Computed values

| Compound | Space group | System | Method | Calculated highest occupied to lowest unoccupied eigenvalue gap [eV] |
|---|---|---|---|---|
| Al3BAs4 | R3m | neutral As vacancy (site 4 of 4), 32-atom cell | rSCAN | 0.000 |